Simulation summary

hydroxylated monoclinic ZrO2(-111), with 2.3 terminal OH, 2.3 bridging OH and 2.3 H2O per nm², reaction O-H* + HfCl4 → O-HfCl3* + HCl (first ligand exchange), computational cell spanning 1.33 nm^2 by RPBE//r²SCAN+rVV10 (remark: r2SCAN+rVV10 missed its lab check on barriers; a higher saddle may lie on the way; a lower path may exist) => ETS relative to the separated reactants 0.29 eV, reverse barrier from the adsorbed products 0.46 eV
pristine W(110), reaction AlMe3 → C3H8Al* + H* (by C-H scission; AlMe3 = trimethylaluminium) at a full inhibitor layer of (dimethylamino)trimethylsilane (bound by SiMe3(NMe2) → SiC5H14N* + ½ H2; 2.0 per nm²), 1.48 nm² periodic slab model by rev-vdW-DF2//r²SCAN+rVV10 (remark: not checked against measurements; other bonds change too; the top may be a constrained point on the way into the layer) => TS energy relative to separated reactants -0.10 eV, inhibitor-induced shift in transition-state energy (inhibited minus uninhibited surface, each at its best site) 1.31 eV
pristine Mo(110), reaction Ru(EtCp)2 → C14H17Ru* + H* (by C-H scission; Ru(EtCp)2 = bis(ethylcyclopentadienyl)ruthenium) at a full inhibitor layer of acetylacetone (enol) (bound by Hacac → C5H7O2* + ½ H2; 3.3 per nm²), less one molecule per cell,, 1.54 nm² periodic slab model by optB88-vdW//r²SCAN+rVV10 (remark: not checked against measurements; an unconfirmed saddle) => TS energy relative to separated reactants 0.79 eV, barrier height measured from the adsorbed state 1.77 eV, inhibitor-induced shift in transition-state energy (inhibited minus uninhibited surface, each at its best site) 3.27 eV
amorphous Al2O3 with 7.2 OH per nm², reaction O-H* + MoOCl4 → O-MoOCl3* + HCl at a full inhibitor layer of ethanol (bound by EtOH + OH* → C2H5O* + H2O; 5.4 per nm²), less one molecule per cell,, 1.11 nm² cell by optB88-vdW//r²SCAN+rVV10 (remark: not checked against measurements; from a constrained structure, not a true saddle; one patch of a glass that a learned potential made; the slab has a lower form) => TS energy relative to separated reactants 0.97 eV, barrier height measured from the adsorbed state 2.04 eV, inhibitor-induced shift in transition-state energy (inhibited minus uninhibited surface, each at its best site) 2.17 eV